Simulation summary

* Cu2InBS4 in I-4, neutral Cu vacancy, site 2c at 0 0.5 0.25, Cu-rich: r2SCAN formation energy E_f 0.5 eV
* strontium zirconium trioxide (SrZrO3) in No. 63, (110) surface plane, terminated by 2 O over O, from the bulk band edges: HSE06 ionization energy 7.0 eV